Mo(CH$_{2}$CHCHCH$_{2}$)$_{2}$* → Mo(CH$_{2}$CHCHCH$_{2}$)* + CH$_{2}$CHCHCH$_{2}$* on Mo(110) | optB88-vdW//rev-vdW-DF2 (remark: the same calculation in rev-vdW-DF2 missed its lab check; the barrier may be too low, as DFT didn't follow the whole path; the barrier may be far too high, as the path may not begin at the reactant's lowest pose) | activation barrier from the adsorbed reactant: 0.75 eV
the reaction Ir(CH2CHCH2)(CO)3* → Ir(CH2CHCH2)(CO)2* + CO* on Ir(111) precovered with 5.6 CO per nm², 1.61 nm² cell | optB88-vdW//rev-vdW-DF2 (remark: the same calculation in rev-vdW-DF2 missed its lab check on clean surfaces' barriers; a bond is so stretched that an adsorbate may be little more than its pieces; a ligand is bound by another atom than usual; an adsorbed state may be short-lived; the barrier may be far too high, as the path may not begin at the reactant's lowest pose) | activation barrier from the adsorbed reactant: 0.90 eV